Formula, Symmetry, System, Functional, Result
Ba4AgIn, P4/mmm, "lead replacing silver, 1/4 substitution", DFT-HSE06, "near-Fermi-level density of states (DOS, window half-width ≈ 0.4 eV) 0.784 states/eV per atom"
CoCu5Al4, C2/m, "neutral cobalt-on-copper antisite (next to 5 Al, 2 Co and 4 Cu), 30-atom supercell, referenced to the pure elements", MACE-MPA-0 (machine-learned potential), formation enthalpy -0.2 eV
InAl5, P4/mmm, "(110) face, slab thickness = 10.4 Å", DFT-PBEsol, WF 4.2 eV
BaCdOPo, P63mc, "(11-20) face, slab thickness = 8.9 Å", DFT-r2SCAN, surface energy per unit area 0.3 J/m2